Simulation summary

- GeS₂Sb₂Te₂ (R3m): DFT-PBEsol electron band mass 0.19 m_e
- Hf₂O₁₆SnTi₄Zr (C2): DFT-PBE (remark: doubtful) electron band mass 2.07 m_e
- AlInO₃ (R3c): optB88-vdW electron band mass 0.29 m_e
- rubidium cadmium bromide (Pm3̄m): rev-vdW-DF2 electron band mass 0.15 m_e
- GeO₈SiZr₂ (I4̄): DFT-PBEsol electron band mass 1.64 m_e
- SSeW (Cm): DFT (LDA) (remark: doubtful) electron band mass 0.50 m_e
- AlGaIn₂O₆ (Pm): DFT (LDA) electron band mass 0.20 m_e
- indium monotelluride (R3m), sheet, 2 layers thick: DFT-r2SCAN electron band mass 0.33 m_e
- Ba₂MoO₈W (I4̄): WC (remark: doubtful) electron band mass 2.19 m_e
- ordered Sc₀.₅In₀.₅N (Pmmn): DFT (LDA) electron band mass 0.72 m_e
- HSi₃ (P3̄m1), sheet, number of layers: 1: WC electron band mass 0.21 m_e
- ordered CdS₀.₇₅Te₀.₂₅ (Pmm2): WC electron band mass 0.09 m_e
- AlCdInO₄ (R3m): DFT-PBE electron band mass 0.21 m_e
- Cd₂MgS₃TeZn (P1): GLLB-SC electron band mass 0.20 m_e
- Y4O4BrCl3 (I4mm): DFT-PBE electron band mass 0.65 m_e
- CdCl2 (P-4m2), sheet, 2 layers: r2SCAN+D3(BJ) electron band mass 0.46 m_e
- AlAs₃GaIn (Imm2): DFT-r2SCAN electron band mass 0.07 m_e
- GaIn₂P₃ (P1): DFT-PBEsol electron band mass 0.07 m_e
- Ag₂AlGaSe₄ (I4̄): DFT-PBEsol electron band mass 0.09 m_e
- MoS₄Se₂W₂ (Cm): DFT-PBE (remark: doubtful) electron band mass 0.59 m_e
- Ge2CO2 (I-4m2), sheet, 2 layers: PBEsol+D3(BJ) electron band mass 0.31 m_e
- BiSbTe3 (P21/m), sheet, 1 layer: PBEsol+D3 electron band mass 0.10 m_e
- CdIn₄S₈Zn (F4̄3m): DFT-PBEsol electron band mass 0.12 m_e
- Li2TaNbO6 (C2): DFT-PBEsol electron band mass 1.65 m_e